Experimentally, Sc (hcp, P63/mmc) has a work function of 3.5 eV.
Task: estimate the PBEsol result for the (0001) surface of hcp Sc (space group P63/mmc) (15.3 Å film).
Answer: workfunction 3.55 eV

Task: estimate the HSE03 result for a 2D slab of ZrSnS2Te2 (remark: doubtful: this k-mesh is coarse for a metal).
Answer: workfunction 5.08 eV